Computed values

crystal & system & theory & remark & IAO partial charge on Hf in the ground state [e] \\
\hline
non-crystalline HfO$_{2}$ on top of a single WSe$_{2}$ monolayer & Hf atom (bonded to 5 O at 2.00 to 2.11 Å; 2.0 Å from the defect's centre; 6.2 Å into the amorphous HfO2 from the interface) at an O vacancy (charge 0; 6.4 Å into the amorphous HfO2 from the interface) in a stack & HSE06 on HSE06+D3(BJ) geometries & one small model of the interface & 1.31 \\